Si(100)-(2×1), with one H on each dimer atom, then modified (H replaced by Br: 3.4 per nm²), recoil ejection of Br from the surface, kick along the outward normal to the Br atom, which has 1 Br-Si bond to the surface and is outermost, 1.18 nm² cell at 0 K by r²SCAN => initial length of the Br–Si bond to the surface 2.24 Å, QTAIM charge of the kicked Br atom prior to the kick -0.67 e